When orthorhombic ScZr₂Bi in Cmcm is calculated with DFT (PBEsol), the heat of formation is -0.44 eV per atom.
When trigonal LaAgSeSO₈ in P3m1 is calculated with r2SCAN meta-GGA, the heat of formation is -1.66 eV per atom.